Relaxed structures from a DFT study of one NO molecule in amorphous As2Se3

They can include metastable forms, forms that only their symmetry keeps from distorting, and reference structures, such as a clean host or a free molecule. Many lattices were held, and may come from another functional. Learned potentials proposed many of the starting structures, and made any amorphous part.

A cell of the film with one added NO (42 As, 1 N, 1 O and 63 Se atoms, net moment 1 μB), relaxed in r2SCAN+rVV10:
107
Lattice="14.4986 0.0658 0.3982 0.066 14.5726 -0.5141 0.3982 -0.5143 14.3585" pbc="T T T"
Se 4.492 5.557 0.238
As 11.925 3.487 0.443
Se 7.698 3.239 0.491
As 0.985 13.895 0.545
Se 8.574 13.627 0.553
Se 12.491 7.025 0.911
As 0.089 5.87 1.015
As 8.855 8.616 1.334
Se 3.261 14.097 1.301
Se 0.347 11.686 1.415
Se 10.957 1.595 1.577
Se 2.756 3.328 1.578
Se 13.884 3.623 1.834
Se 10.149 10.55 1.791
Se 3.934 10.316 1.874
As 4.997 4.156 2.097
As 7.081 12.863 2.271
As 8.913 2.482 2.48
As 9.706 4.866 2.685
As 3.496 8.046 2.692
Se 6.871 8.527 2.85
Se 1.147 8.558 2.865
Se 5.958 0.414 3.21
Se 11.574 13.235 3.219
Se 0.172 6.472 3.356
As 5.447 10.486 3.72
Se 10.234 7.904 3.782
As 13.859 12.634 3.836
As 2.225 3.704 3.932
Se 7.627 5.231 3.855
As 2.229 -0.055 3.965
Se 4.121 5.174 4.197
Se 8.27 13.083 4.369
Se 11.258 4.645 4.5
As 8.139 7.498 4.704
Se 3.628 12.98 4.718
Se 13.14 10.569 4.844
Se 13.611 1.741 4.913
Se 3.401 1.8 4.947
As 11.208 2.273 4.899
Se 4.318 8.736 4.922
As 10.948 11.642 4.955
As 1.712 11.733 5.514
As 6.54 0.13 5.619
Se 7.685 2.237 5.768
Se 7.639 10.399 6.493
Se 11.173 13.342 6.701
Se 2.378 6.698 6.887
As 1.96 4.348 6.988
Se 0.734 13.41 7.011
As 6.009 11.967 7.216
As 13.632 2.1 7.298
Se 11.263 2.472 7.324
Se 10.972 6.776 7.369
Se 2.902 10.716 7.352
Se 14.06 4.492 7.484
Se 14.094 8.772 7.735
Se 8.071 4.851 7.79
Se 10.747 10.039 8.02
Se 7.569 13.724 7.959
As 8.068 2.453 8.153
Se 3.796 -0.086 8.331
As 12.16 11.966 8.402
As 7.793 8.926 8.457
As 0.848 7.172 8.691
As 2.37 12.75 8.671
Se 5.394 8.672 8.823
As 12.072 8.255 8.949
As 10.08 5.288 9.036
Se 5.884 2.48 9.157
Se 2.646 4.077 9.316
As 5.522 10.952 9.531
As 5.716 0.161 9.811
Se 2.207 8.621 10.064
O 11.797 1.918 10.198
Se 7.816 10.63 10.158
As 0.734 3.081 10.302
Se 11.116 13.069 10.303
N 10.799 1.372 10.488
Se 9.198 6.963 10.613
Se 14.154 10.965 10.653
Se 1.594 0.868 10.913
Se 4.853 5.776 10.984
As 13.313 13.136 11.39
Se 8.73 3.702 11.569
As 2.822 6.888 11.673
As 4.078 13.582 11.695
Se 12.144 5.121 11.784
As 6.095 7.518 12.138
Se 8.247 0.195 12.191
Se 1.337 3.882 12.496
As 9.866 5.624 12.507
Se 11.945 8.759 12.623
Se 1.959 12.726 12.651
Se 5.899 12.441 12.805
As 13.384 6.84 12.932
As 13.916 10.185 12.936
Se 4.608 1.176 13.034
Se 4.03 8.5 13.003
Se 13.143 1.453 13.093
As 9.575 2.008 13.063
As 1.001 1.557 13.181
Se 12.916 12.283 13.623
As 6.629 0.079 14.011
Se 6.904 6.197 14.03
Se 7.944 9.464 14.013
As 9.807 10.979 14.013

A cell of the film with one added NO (42 As, 1 N, 1 O and 63 Se atoms, net moment 1 μB), relaxed in r2SCAN+rVV10:
107
Lattice="14.4986 0.0658 0.3982 0.066 14.5726 -0.5141 0.3982 -0.5143 14.3585" pbc="T T T"
Se 4.443 5.567 0.241
As 11.883 3.519 0.415
Se 7.668 3.31 0.545
Se 8.594 13.627 0.528
As 1.01 13.894 0.532
Se 12.511 7.053 0.906
As 0.094 5.863 0.989
Se 3.282 14.095 1.295
As 8.899 8.626 1.379
Se 0.359 11.691 1.409
Se 10.932 1.62 1.555
Se 2.72 3.319 1.586
Se 13.853 3.625 1.802
Se 10.193 10.563 1.808
Se 3.971 10.319 1.865
As 4.955 4.161 2.095
As 7.1 12.874 2.252
As 8.914 2.51 2.504
As 9.722 4.884 2.729
As 3.53 8.052 2.687
Se 1.174 8.55 2.829
Se 6.904 8.553 2.884
Se 5.97 0.423 3.196
Se 11.607 13.267 3.242
Se 0.193 6.47 3.328
As 5.46 10.508 3.731
Se 10.262 7.927 3.82
As 13.885 12.635 3.842
As 2.208 3.704 3.945
Se 7.643 5.259 3.89
As 2.241 -0.056 3.954
Se 4.095 5.191 4.192
Se 8.302 13.113 4.342
Se 11.289 4.651 4.532
As 8.164 7.523 4.74
Se 3.635 12.984 4.718
Se 13.149 10.573 4.839
Se 13.634 1.747 4.926
Se 3.404 1.802 4.943
Se 4.32 8.759 4.925
As 11.23 2.285 4.952
As 10.964 11.66 4.96
As 1.726 11.728 5.523
As 6.56 0.144 5.602
Se 7.694 2.256 5.758
Se 7.654 10.442 6.468
Se 11.195 13.344 6.728
Se 2.46 6.693 6.936
As 2.01 4.348 6.995
Se 0.739 13.393 7.021
As 6.023 12.005 7.212
As 13.691 2.128 7.306
Se 11.315 2.476 7.381
Se 11.005 6.72 7.375
Se 2.938 10.73 7.356
Se 14.109 4.522 7.457
Se 14.127 8.72 7.685
Se 8.063 4.879 7.789
Se 10.776 9.976 7.889
Se 7.586 13.754 7.965
As 8.079 2.483 8.144
Se 3.812 -0.067 8.329
As 7.812 8.947 8.413
As 12.116 11.908 8.417
As 0.873 7.16 8.689
As 2.392 12.762 8.673
Se 5.416 8.692 8.802
As 12.1 8.241 8.908
Se 5.896 2.512 9.145
As 10.048 5.309 9.077
Se 2.651 4.036 9.329
As 5.556 10.968 9.521
As 5.729 0.196 9.81
N 11.571 0.667 10.148
Se 2.194 8.634 10.071
Se 7.853 10.635 10.133
As 0.718 3.042 10.272
O 10.732 1.457 10.411
Se 10.979 12.72 10.406
Se 9.177 7.054 10.582
Se 14.224 10.967 10.656
Se 1.55 0.83 10.915
Se 4.817 5.812 11.022
As 13.208 13.074 11.356
Se 8.601 3.865 11.634
As 2.765 6.899 11.688
As 4.098 13.591 11.686
Se 12.055 5.142 11.813
Se 8.28 0.328 12.169
As 6.021 7.571 12.188
Se 1.29 3.857 12.47
As 9.799 5.763 12.526
Se 11.977 8.783 12.607
Se 1.996 12.713 12.643
Se 5.957 12.481 12.778
As 13.371 6.834 12.915
As 13.975 10.167 12.929
Se 4.603 1.188 13.038
Se 13.05 1.497 13.02
Se 3.934 8.513 13.048
As 9.522 2.184 13.083
As 0.901 1.544 13.161
Se 12.977 12.264 13.625
As 6.651 0.121 13.983
Se 7.991 9.453 14.026
As 9.849 10.971 14.022
Se 6.83 6.279 14.091

A cell of the film with one added NO (42 As, 1 N, 1 O and 63 Se atoms, net moment 1 μB), relaxed in r2SCAN+rVV10:
107
Lattice="14.4986 0.0658 0.3982 0.066 14.5726 -0.5141 0.3982 -0.5143 14.3585" pbc="T T T"
Se 4.441 5.487 0.147
As 11.841 3.511 0.424
As 1.021 13.922 0.527
Se 7.766 3.241 0.6
Se 8.553 13.607 0.567
Se 12.461 7.117 0.937
Se 3.301 14.089 1.289
As 14.541 5.985 1.383
As 8.838 8.558 1.358
Se 0.356 11.709 1.355
Se 2.65 3.272 1.53
Se 11.043 1.582 1.634
Se 13.805 3.683 1.796
Se 3.957 10.325 1.857
Se 10.11 10.501 1.85
As 4.892 4.087 2.015
As 7.03 12.881 2.271
As 8.984 2.392 2.564
As 3.481 8.055 2.641
Se 1.137 8.578 2.809
As 9.766 4.765 2.894
Se 6.855 8.442 2.87
Se 11.551 13.193 3.14
Se 5.977 0.456 3.247
Se 0.16 6.498 3.328
As 5.473 10.435 3.707
Se 10.227 7.844 3.837
As 13.845 12.639 3.776
As 2.244 -0.056 3.941
As 2.132 3.688 3.893
Se 7.627 5.163 3.922
Se 4.008 5.199 4.07
Se 8.238 13.021 4.366
As 8.132 7.444 4.746
Se 3.654 13.001 4.702
Se 11.269 4.518 4.756
Se 13.155 10.575 4.803
Se 3.352 1.834 4.942
Se 4.289 8.71 4.891
As 10.945 11.622 4.91
Se 13.658 1.675 5.084
As 11.247 2.158 5.211
As 1.725 11.767 5.486
As 6.566 0.105 5.654
Se 7.777 2.173 5.821
Se 7.592 10.36 6.509
Se 11.165 13.363 6.604
N 5.01 4.716 6.824
Se 2.268 6.877 6.847
As 1.985 4.509 6.891
Se 0.754 13.458 6.972
O 5.424 5.755 7.165
As 5.984 11.953 7.226
Se 2.892 10.748 7.334
As 13.829 2.187 7.434
Se 14.082 4.593 7.445
Se 10.992 6.845 7.428
Se 11.44 2.368 7.659
Se 8.325 4.743 7.792
Se 14.034 8.907 7.789
Se 7.581 13.685 7.961
Se 10.69 10.15 8.1
As 8.197 2.361 8.199
Se 3.828 -0.047 8.321
As 12.185 12.057 8.34
As 7.744 8.911 8.488
As 2.375 12.794 8.643
As 0.788 7.276 8.699
Se 5.339 8.685 8.848
As 12.022 8.37 9.011
As 10.247 5.294 9.105
Se 6.01 2.48 9.205
Se 2.716 4.087 9.189
As 5.486 10.963 9.551
As 5.749 0.157 9.812
Se 2.185 8.687 10.079
Se 11.285 13.44 10.102
As 0.778 3.162 10.202
Se 7.775 10.626 10.178
Se 9.203 6.929 10.643
Se 14.105 11.076 10.611
Se 1.585 0.94 10.85
Se 4.836 5.791 10.957
As 13.371 13.292 11.358
Se 8.843 3.7 11.632
As 2.806 6.917 11.643
As 4.065 13.617 11.665
Se 12.212 5.229 11.835
As 6.089 7.5 12.143
Se 8.271 0.223 12.198
Se 1.335 3.945 12.421
As 9.922 5.659 12.56
Se 11.929 8.864 12.642
Se 1.958 12.763 12.622
Se 5.879 12.474 12.793
As 13.874 10.34 12.912
Se 4.602 1.209 13.012
Se 13.04 1.59 12.952
As 13.399 6.981 12.979
Se 4.025 8.49 13.007
As 0.905 1.635 13.087
As 9.588 2.004 13.161
Se 12.825 12.417 13.565
As 6.614 0.099 13.992
Se 6.865 6.139 14.021
Se 7.929 9.421 14.053
As 9.792 10.943 14.069

A cell of the film with one added NO (42 As, 1 N, 1 O and 63 Se atoms, net moment 1 μB), relaxed in r2SCAN+rVV10:
107
Lattice="14.4986 0.0658 0.3982 0.066 14.5726 -0.5141 0.3982 -0.5143 14.3585" pbc="T T T"
Se 4.443 5.515 0.187
As 11.854 3.499 0.419
As 0.994 13.891 0.517
Se 7.768 3.257 0.577
Se 8.548 13.605 0.557
Se 12.468 7.084 0.924
As 8.834 8.559 1.346
Se 0.346 11.668 1.334
Se 3.27 14.072 1.284
As 14.553 5.959 1.381
Se 2.691 3.278 1.546
Se 11.029 1.571 1.611
Se 13.824 3.651 1.787
Se 10.114 10.498 1.831
Se 3.967 10.261 1.873
As 4.927 4.102 2.042
As 7.025 12.859 2.252
As 8.976 2.397 2.542
As 3.503 7.997 2.686
Se 1.16 8.536 2.819
As 9.776 4.766 2.873
Se 6.875 8.426 2.893
Se 11.553 13.18 3.131
Se 5.951 0.426 3.224
Se 0.161 6.465 3.328
As 5.481 10.408 3.723
Se 10.269 7.84 3.795
As 13.842 12.594 3.759
As 2.216 -0.091 3.941
As 2.173 3.68 3.906
Se 7.661 5.168 3.945
Se 4.086 5.131 4.147
Se 8.229 13.012 4.348
Se 11.309 4.51 4.711
Se 3.631 12.959 4.691
As 8.192 7.452 4.752
Se 13.132 10.531 4.774
Se 3.337 1.786 4.948
Se 4.306 8.691 4.929
As 10.937 11.605 4.893
Se 13.646 1.637 5.067
As 11.244 2.156 5.179
As 1.714 11.719 5.491
As 6.532 0.077 5.626
Se 7.736 2.151 5.777
Se 7.572 10.367 6.503
Se 11.169 13.344 6.591
Se 2.213 6.848 6.806
As 1.963 4.479 6.91
Se 0.737 13.418 6.963
As 5.965 11.958 7.229
N 5.964 6.246 7.25
Se 2.893 10.729 7.348
As 13.805 2.124 7.42
Se 14.074 4.536 7.445
O 5.044 5.54 7.404
Se 11.015 6.819 7.414
Se 11.42 2.356 7.631
Se 8.366 4.717 7.671
Se 14.023 8.907 7.79
Se 7.561 13.699 7.958
Se 10.675 10.135 8.094
As 8.147 2.348 8.154
Se 3.805 -0.057 8.31
As 12.176 12.039 8.335
As 7.739 8.914 8.48
As 2.361 12.781 8.643
As 0.769 7.26 8.691
Se 5.351 8.678 8.857
As 12.012 8.36 9.007
Se 5.956 2.495 9.146
As 10.221 5.288 9.084
Se 2.679 4.14 9.23
As 5.483 10.972 9.556
As 5.726 0.18 9.799
Se 2.177 8.656 10.069
Se 11.285 13.437 10.089
As 0.758 3.163 10.219
Se 7.773 10.636 10.166
Se 9.159 6.92 10.603
Se 14.09 11.057 10.606
Se 1.587 0.941 10.842
Se 4.828 5.78 11.002
As 13.367 13.276 11.351
Se 8.809 3.703 11.611
As 2.797 6.914 11.666
As 4.061 13.617 11.663
Se 12.179 5.221 11.807
Se 8.26 0.227 12.188
As 6.077 7.511 12.152
Se 1.324 3.937 12.436
As 9.888 5.664 12.529
Se 11.917 8.841 12.642
Se 1.948 12.757 12.608
Se 5.872 12.481 12.8
Se 13.048 1.573 12.947
As 13.861 10.322 12.908
Se 4.593 1.21 13.013
As 13.388 6.955 12.962
Se 4.014 8.515 13.001
As 0.911 1.618 13.087
As 9.582 2.012 13.134
Se 12.816 12.401 13.559
As 6.607 0.109 13.988
Se 6.862 6.17 14.039
Se 7.911 9.429 14.06
As 9.78 10.941 14.055

A cell of the film with one added NO (42 As, 1 N, 1 O and 63 Se atoms, net moment 1 μB), relaxed in r2SCAN+rVV10:
107
Lattice="14.4986 0.0658 0.3982 0.066 14.5726 -0.5141 0.3982 -0.5143 14.3585" pbc="T T T"
As 1.311 13.256 0.12
Se 9.023 13.356 0.076
Se 5.613 7.253 0.159
As 11.178 3.613 0.266
Se 7.118 3.664 0.441
Se 3.773 5.742 0.384
N 4.498 10.378 0.383
O 5.373 11.048 0.764
Se 0.569 11.025 0.854
Se 12.523 7.167 0.954
As 8.95 8.569 1.408
Se 10.517 10.378 1.389
Se 3.234 13.618 1.528
Se 10.184 1.863 1.591
Se 2.266 3.179 1.648
As 14.421 5.811 1.55
Se 13.343 3.576 1.871
As 4.514 4.082 1.906
As 8.035 12.669 2.165
As 8.233 2.925 2.502
Se 6.223 14.321 2.643
As 9.252 5.189 2.756
Se 7.123 9.34 2.817
Se 12.357 13.213 2.775
As 3.61 7.945 3.173
Se 3.229 10.378 3.41
As 14.41 12.084 3.362
Se 1.211 8.12 3.467
Se 9.375 14.069 3.648
Se 10.236 8.078 3.778
Se 14.482 6.143 3.925
As 2.099 -0.021 3.959
Se 7.29 5.753 3.984
As 2.088 3.506 4.074
Se 3.951 5.032 4.13
Se 11.007 4.718 4.349
Se 13.223 10.343 4.491
As 11.249 11.84 4.45
Se 3.631 1.729 4.631
As 8.037 8.056 4.63
Se 13.416 2.129 4.895
As 10.985 2.378 4.901
Se 3.288 13.213 5.084
As 7.228 0.007 5.33
Se 4.55 7.946 5.42
As 4.417 10.34 5.501
Se 7.409 2.425 5.57
As 1.341 12.194 6.071
Se 7.897 11.193 6.366
Se 11.495 13.388 6.353
Se 2.32 5.824 6.946
Se 11.254 6.635 7.118
As 13.28 1.685 7.27
Se 14.278 8.523 7.267
Se 2.679 10.621 7.293
As 6.171 12.533 7.334
Se 10.993 2.416 7.366
Se 10.946 10.002 7.394
As 1.796 3.537 7.465
Se 8.195 5.093 7.521
Se 0.742 13.834 7.825
As 7.97 2.719 7.946
As 8.003 9.344 7.974
As 12.376 11.868 7.984
Se 13.935 3.832 8.216
As 0.628 6.812 8.376
Se 5.58 9.058 8.379
Se 7.609 14.169 8.422
Se 3.907 0.315 8.497
As 12.221 8.299 8.542
As 10.175 5.375 8.859
Se 5.941 3.055 9.14
As 2.603 13.412 9.301
As 5.785 11.176 9.48
Se 2.598 3.583 9.765
Se 1.917 8.253 9.806
Se 11.284 12.779 9.927
As 5.709 0.799 10.016
Se 8.089 10.724 9.952
Se 9.463 7.299 10.216
Se 14.593 11.115 10.304
As 0.786 2.335 10.685
As 13.445 13.132 11.016
Se 4.712 6.034 11.087
As 2.376 6.478 11.418
Se 1.824 0.32 11.641
Se 8.613 4.404 11.576
Se 12.175 5.174 11.837
As 4.602 13.519 11.796
Se 8.542 0.781 12.153
As 10.016 6.251 12.31
Se 12.451 8.707 12.251
As 14.382 10.2 12.541
As 5.17 7.915 12.576
Se 6.669 12.545 12.598
Se 1.095 3.542 12.754
Se 3.089 11.769 12.775
As 13.618 6.749 12.977
Se 12.611 1.4 13.247
As 9.262 2.789 13.187
Se 2.823 8.083 13.172
Se 13.228 12.191 13.258
Se 8.348 9.075 13.547
Se 4.852 0.939 13.597
As 10.141 10.615 13.563
As 7.124 0.111 14.087
As 14.739 1.724 14.399

A cell of the film with one added NO (42 As, 1 N, 1 O and 63 Se atoms, net moment 1 μB), relaxed in r2SCAN+rVV10:
107
Lattice="14.4986 0.0658 0.3982 0.066 14.5726 -0.5141 0.3982 -0.5143 14.3585" pbc="T T T"
As 1.29 13.291 0.117
Se 8.954 13.33 0.112
Se 5.717 7.001 0.17
As 11.16 3.584 0.288
Se 3.833 5.537 0.336
Se 7.086 3.518 0.504
O 5.169 10.778 0.581
N 5.431 11.916 0.63
Se 0.525 11.062 0.845
Se 12.518 7.16 0.971
As 8.995 8.531 1.396
Se 10.521 10.372 1.426
Se 3.216 13.657 1.527
Se 10.222 1.809 1.615
As 14.405 5.793 1.563
Se 2.191 3.105 1.71
Se 13.331 3.549 1.859
As 4.471 3.937 1.959
As 7.885 12.657 2.171
As 8.269 2.844 2.547
Se 7.108 9.245 2.748
Se 6.172 14.379 2.679
As 9.246 5.132 2.764
Se 12.301 13.229 2.775
As 3.554 7.902 3.064
Se 3.185 10.344 3.286
As 14.361 12.113 3.353
Se 1.173 8.099 3.464
Se 9.316 14.024 3.66
Se 10.226 8.036 3.772
Se 14.448 6.121 3.938
As 2.059 -0.031 3.979
Se 7.287 5.69 3.998
As 2.039 3.499 4.13
Se 3.912 5.018 4.128
Se 11.013 4.682 4.349
Se 13.201 10.359 4.485
As 11.219 11.864 4.475
As 8.013 8.012 4.597
Se 3.572 1.715 4.701
Se 13.431 2.098 4.9
As 10.996 2.346 4.933
Se 3.281 13.171 5.051
Se 4.581 7.934 5.269
As 4.425 10.332 5.349
As 7.206 0.02 5.359
Se 7.455 2.433 5.596
As 1.345 12.117 6.017
Se 7.888 11.201 6.317
Se 11.518 13.422 6.359
Se 2.368 5.983 7.036
Se 11.265 6.639 7.148
Se 2.723 10.54 7.194
As 13.341 1.769 7.292
As 6.15 12.511 7.301
Se 11.047 2.472 7.392
Se 14.284 8.595 7.359
Se 10.931 10.009 7.363
As 1.863 3.68 7.476
Se 8.217 5.086 7.553
Se 0.722 13.772 7.742
As 8.009 9.32 7.891
As 7.991 2.713 7.976
As 12.346 11.874 7.993
Se 13.989 3.953 8.154
Se 5.586 9.006 8.262
Se 3.87 0.34 8.448
Se 7.563 14.142 8.431
As 0.663 6.914 8.486
As 12.189 8.331 8.564
As 10.193 5.374 8.893
Se 5.935 3.054 9.122
As 2.576 13.416 9.236
As 5.753 11.102 9.409
Se 2.614 3.651 9.797
Se 1.958 8.356 9.926
Se 8.06 10.668 9.89
Se 11.234 12.735 9.948
As 5.661 0.799 9.987
Se 9.442 7.276 10.257
Se 14.576 11.134 10.3
As 0.789 2.374 10.654
As 13.401 13.138 11.009
Se 4.723 6.034 11.127
As 2.408 6.562 11.527
Se 1.788 0.322 11.576
Se 8.611 4.357 11.617
As 4.548 13.513 11.747
Se 12.175 5.174 11.859
Se 8.514 0.732 12.163
As 10.006 6.222 12.345
Se 12.461 8.72 12.27
Se 6.649 12.501 12.443
As 14.395 10.224 12.538
Se 1.096 3.528 12.747
As 5.295 7.799 12.685
Se 3.03 11.806 12.744
As 13.614 6.755 12.995
Se 12.589 1.408 13.219
As 9.231 2.734 13.228
Se 2.959 8.107 13.313
Se 13.229 12.215 13.254
Se 8.386 9.06 13.529
Se 4.822 0.901 13.578
As 10.156 10.621 13.602
As 7.087 0.028 14.064
As 14.718 1.707 14.371

A cell of the film with one added NO (42 As, 1 N, 1 O and 63 Se atoms, net moment 1 μB), relaxed in r2SCAN+rVV10:
107
Lattice="14.4986 0.0658 0.3982 0.066 14.5726 -0.5141 0.3982 -0.5143 14.3585" pbc="T T T"
N 1.798 9.379 -0.102
Se 4.447 5.628 0.192
Se 7.731 3.254 0.548
As 11.846 3.493 0.453
Se 8.533 13.62 0.511
As 0.942 13.846 0.512
Se 12.474 7.06 0.885
As 8.858 8.589 1.324
Se 3.215 14.079 1.269
As 14.541 5.939 1.43
Se 0.317 11.629 1.375
Se 2.672 3.36 1.54
Se 10.981 1.561 1.611
Se 10.112 10.557 1.759
Se 13.783 3.641 1.867
As 4.909 4.174 2.029
Se 3.835 10.293 2.025
As 7.041 12.869 2.239
As 8.923 2.389 2.522
As 3.427 8.011 2.801
Se 6.872 8.477 2.822
As 9.746 4.745 2.853
Se 5.911 0.419 3.176
Se 1.096 8.507 3.173
Se 11.574 13.217 3.165
Se 10.234 7.856 3.742
Se 14.576 6.466 3.8
As 5.478 10.42 3.752
As 13.847 12.595 3.802
As 2.187 -0.059 3.931
As 2.166 3.695 3.911
Se 7.612 5.198 3.86
Se 4.073 5.152 4.173
Se 8.261 13.121 4.316
As 8.145 7.472 4.687
Se 3.596 13.005 4.7
Se 11.198 4.483 4.755
Se 3.358 1.799 4.906
Se 13.106 10.569 4.865
As 10.906 11.634 4.901
Se 4.429 8.639 4.979
Se 13.6 1.658 5.128
As 11.185 2.125 5.225
As 1.68 11.772 5.494
As 6.504 0.129 5.586
Se 7.616 2.255 5.734
Se 7.678 10.428 6.458
Se 11.096 13.332 6.641
Se 2.421 6.758 6.931
As 1.992 4.415 6.985
Se 0.718 13.455 6.994
As 6.016 11.97 7.174
Se 2.875 10.745 7.327
Se 11.007 6.802 7.359
As 13.758 2.188 7.47
Se 14.094 4.595 7.47
Se 11.366 2.381 7.67
Se 8.083 4.868 7.774
Se 14.116 8.798 7.768
Se 7.554 13.743 7.914
As 8.066 2.469 8.104
Se 10.757 10.073 8.072
Se 3.777 -0.053 8.319
As 12.19 12.026 8.333
As 7.832 8.96 8.422
As 2.351 12.774 8.649
As 0.885 7.218 8.735
Se 5.429 8.686 8.757
As 10.113 5.287 9
As 12.082 8.277 8.97
Se 5.909 2.494 9.166
Se 2.661 4.109 9.318
As 5.525 10.957 9.485
As 5.711 0.167 9.787
Se 2.273 8.694 10.059
Se 7.818 10.656 10.131
Se 11.255 13.362 10.114
As 0.738 3.125 10.281
Se 9.231 6.965 10.573
Se 14.084 11.021 10.6
Se 1.561 0.902 10.906
Se 4.959 5.811 10.901
As 13.345 13.228 11.362
Se 8.765 3.704 11.575
As 3.024 7.027 11.668
As 4.046 13.578 11.669
Se 12.155 5.142 11.783
As 6.325 7.454 12.046
Se 8.249 0.232 12.157
Se 1.321 3.926 12.482
As 9.887 5.646 12.489
Se 11.905 8.773 12.597
Se 1.937 12.699 12.618
Se 4.347 8.712 12.786
Se 5.882 12.458 12.785
As 13.387 6.884 12.907
As 13.832 10.272 12.898
Se 4.572 1.174 13
Se 13.058 1.543 13.006
As 9.556 2.027 13.105
As 0.912 1.604 13.15
Se 12.783 12.344 13.561
As 6.607 0.091 13.967
Se 6.925 6.165 14.034
O 1.427 8.007 13.986
As 9.728 10.952 13.981
Se 7.847 9.46 14.062

A cell of the film with one added NO (42 As, 1 N, 1 O and 63 Se atoms, net moment 1 μB), relaxed in r2SCAN+rVV10:
107
Lattice="14.4986 0.0658 0.3982 0.066 14.5726 -0.5141 0.3982 -0.5143 14.3585" pbc="T T T"
O 1.073 9.053 -0.126
Se 4.459 5.639 0.189
As 11.822 3.492 0.446
Se 7.714 3.263 0.525
Se 8.524 13.636 0.52
As 0.946 13.868 0.515
N 1.529 8.224 0.574
Se 12.496 7.083 0.872
As 8.806 8.599 1.282
Se 3.22 14.082 1.275
As 14.545 5.906 1.356
Se 0.29 11.667 1.392
Se 2.663 3.367 1.54
Se 10.956 1.563 1.606
Se 10.08 10.549 1.749
Se 13.738 3.627 1.88
As 4.904 4.177 2.021
Se 3.803 10.291 2.018
As 7.014 12.881 2.231
As 8.896 2.399 2.506
As 9.724 4.755 2.834
As 3.453 8.006 2.82
Se 6.841 8.48 2.808
Se 5.904 0.437 3.183
Se 1.107 8.486 3.239
Se 11.535 13.218 3.152
Se 14.583 6.43 3.738
Se 10.213 7.849 3.714
As 5.461 10.436 3.733
Se 7.59 5.2 3.847
As 13.815 12.636 3.806
As 2.192 -0.058 3.939
As 2.163 3.703 3.91
Se 4.073 5.158 4.17
Se 8.226 13.095 4.316
Se 11.169 4.494 4.742
As 8.131 7.476 4.667
Se 3.605 13.007 4.706
Se 3.353 1.807 4.914
Se 13.096 10.589 4.852
As 10.888 11.636 4.893
Se 4.425 8.663 4.99
Se 13.614 1.696 5.076
As 11.192 2.133 5.193
As 1.688 11.777 5.505
As 6.504 0.137 5.592
Se 7.651 2.244 5.73
Se 7.657 10.422 6.448
Se 11.089 13.344 6.62
Se 2.453 6.772 6.95
As 2.022 4.43 6.987
Se 0.728 13.462 7.002
As 6.007 11.968 7.183
Se 11.046 6.814 7.327
Se 2.881 10.751 7.338
As 13.786 2.199 7.425
Se 14.124 4.605 7.453
Se 11.395 2.388 7.636
Se 8.127 4.858 7.758
Se 14.144 8.826 7.763
Se 7.559 13.739 7.905
As 8.098 2.461 8.1
Se 10.762 10.08 8.05
Se 3.783 -0.041 8.325
As 12.184 12.041 8.314
As 7.833 8.954 8.411
As 0.907 7.25 8.744
As 2.361 12.785 8.659
Se 5.434 8.682 8.775
As 12.1 8.292 8.948
As 10.168 5.286 8.966
Se 5.935 2.5 9.149
Se 2.68 4.095 9.32
As 5.54 10.954 9.5
As 5.726 0.177 9.782
Se 2.294 8.711 10.079
Se 7.842 10.655 10.114
Se 11.242 13.381 10.088
As 0.745 3.119 10.264
Se 9.276 6.955 10.536
Se 14.08 11.056 10.581
Se 1.558 0.897 10.907
Se 4.966 5.801 10.881
As 13.328 13.261 11.341
Se 8.836 3.699 11.54
As 3.032 7.005 11.675
As 4.043 13.577 11.668
Se 12.226 5.178 11.757
As 6.344 7.459 12.022
Se 8.243 0.239 12.148
Se 1.319 3.919 12.471
As 9.947 5.648 12.452
Se 11.906 8.801 12.588
Se 1.937 12.695 12.626
Se 4.386 8.644 12.818
Se 5.882 12.462 12.782
As 13.415 6.939 12.903
As 13.821 10.317 12.879
Se 4.565 1.177 12.992
Se 13.033 1.555 12.987
As 0.886 1.603 13.143
As 9.561 2.022 13.104
Se 12.758 12.381 13.539
As 6.602 0.101 13.96
Se 6.952 6.125 14.001
As 9.705 10.97 13.981
Se 7.81 9.491 14.052
